First-principles data

compound	case	theory	result
product complex of the gas-phase abstraction Mo((CH3)3CN)2Cl2 + CH3 → Mo((CH3)3CN)2Cl + CH3Cl	doublet	ωB97X-D3(BJ)	Mo–Cl distance (bond broken in the reaction) 2.59 Å; MBO(Mo–Cl) for the bond broken during the reaction 0.35; carbon–chlorine distance for the bond that the reaction forms 1.79 Å; C-Cl Mayer bond order (bond formed by the reaction) 0.89
gas-phase reaction MoH<sub>2</sub>(O)Cl<sub>2</sub> + H<sub>2</sub> → MoH<sub>3</sub>(O)Cl + HCl	-	ωB97X-D3(BJ)	bond length r(Mo–Cl) (reactant 1, reacting bond) 2.27 Å; Mayer's bond order for the reacting molybdenum-chlorine bond in the first-listed reactant 1.02; first reactant's Hirshfeld charge on molybdenum 0.71 e; length of the H-H bond of the second reactant that undergoes reaction 0.76 Å; MBO of the reacting H–H bond in reactant 2 1.00